Simulation summary

corundum-type Ti2O3 (R-3c), (0001) surface, 4.6 Å film | PBEsol | density of states within about 0.2 eV of the Fermi level: 0.623 states/eV per atom
tetragonal TaSiAs (P4/nmm), (100) slab, 8.7 Å thick layer | r²SCAN | density of states within about 0.2 eV of the Fermi level: 0.438 states/eV per atom
ZrN, (10-10) film, about 8 Å thick, with Hf for the outermost Zr | PBE | density of states within about 0.2 eV of the Fermi level: 0.372 states/eV per atom
CrAu4 (I4/m), (110) surface, 9.2 Å film | PBE | density of states within about 0.2 eV of the Fermi level: 0.488 states/eV per atom | spin polarisation near the Fermi level: 37.76 % | largest spin moment on one atom: 3.398 μB
tetragonal LaCu₂Ge₂ (I4/mmm) | rev-vdW-DF2 | density of states within about 0.2 eV of the Fermi level: 0.274 states/eV per atom
orthorhombic HfZrTiN₃ (Imm2), (010) slab, 9.0 Å thick layer | PBEsol (remark: doubtful) | density of states within about 0.2 eV of the Fermi level: 0.453 states/eV per atom
rhombohedral Ge₂SiC (R3m), (112̄0) slab, 5.3 Å thick layer | PBE (remark: doubtful) | density of states within about 0.2 eV of the Fermi level: 0.140 states/eV per atom
BaSi, slab cut parallel to the (100) plane, roughly 7 Å in thickness, outermost Ba sites occupied by La | PBEsol | density of states within about 0.2 eV of the Fermi level: 1.175 states/eV per atom
CrSb, slab cut parallel to the (101̄0) plane, roughly 10 Å in thickness, outermost Sb sites occupied by Ge | PBEsol | density of states within about 0.2 eV of the Fermi level: 0.739 states/eV per atom | spin polarisation near the Fermi level: -1.61 % | largest spin moment on one atom: 3.455 μB
hexagonal TaSe₂ (P6₃/mmc) | optB88-vdW | density of states within about 0.2 eV of the Fermi level: 0.825 states/eV per atom
tetragonal RhCu₂ (I4/mmm), (001) slab, 10.9 Å thick layer | PBE | density of states within about 0.2 eV of the Fermi level: 1.149 states/eV per atom
monoclinic Y₂C₂IBr (Cm), 2D form, layer count 1 | LDA | density of states within about 0.2 eV of the Fermi level: 0.280 states/eV per atom
rhombohedral LiCd (R3̄m), (101̄0) slab, 5.2 Å thick layer | PBEsol (remark: doubtful) | density of states within about 0.2 eV of the Fermi level: 0.524 states/eV per atom
L12 LaSn₃ (Pm3̄m), (111) slab, 5.5 Å thick layer | PBEsol (remark: doubtful) | density of states within about 0.2 eV of the Fermi level: 0.558 states/eV per atom
orthorhombic Mo₄Ag (Fmmm), (010) slab, 4.4 Å thick layer | PBE | density of states within about 0.2 eV of the Fermi level: 0.775 states/eV per atom
monoclinic NiAgCu₂ (P2₁/m) | BLYP | density of states within about 0.2 eV of the Fermi level: 0.492 states/eV per atom